Formula, System, Functional, Remark, Result
Br/Cu(110) with 5.6 Br atoms nm⁻² adsorbed on the originally clean surface, "reaction 1/2 Br2(g) → Br(surface), lateral cell area of 0.72 nm²", RPBE//r2SCAN+rVV10, r2SCAN+rVV10 missed its lab check, mean reaction energy (from zero up to this coverage) -1.62 eV; mean reaction energy (from 2.8 per nm² up to this coverage) -1.61 eV
"initially bare Si(100), with buckled dimers (p(2×2)), after adsorbing 8.5 F per nm²", "reaction 1/2 F2(g) → F(surface), 1.18 nm² cell", HSE06//r2SCAN+rVV10, "r2SCAN+rVV10 missed its lab check on metals; a rebuilt layer, which a real surface needn't reach", mean reaction energy (from zero up to this coverage) -4.63 eV; mean reaction energy (from 6.8 per nm² up to this coverage) -4.04 eV
O/Al(100) with 0.8 O atoms nm⁻² adsorbed on the originally clean surface, "reaction O(g) → O(surface), lateral cell area of 1.27 nm²", rev-vdW-DF2//r2SCAN+rVV10, "r2SCAN+rVV10 missed its lab check; a rebuilt layer, which a real surface needn't reach", mean reaction energy (from zero up to this coverage) -7.28 eV
initially bare (-111)-oriented monoclinic HfO2 with 1.5 × 10¹⁴ S atoms/cm² incorporated in place of O, "reaction O(surface) + H2S(g) → S(surface) + H2O(g), lateral cell area of 1.31 nm²", HSE06//r2SCAN+rVV10, not checked against measurements, mean reaction energy (from zero up to this coverage) -0.43 eV; mean reaction energy (from 0.8 per nm² up to this coverage) -0.36 eV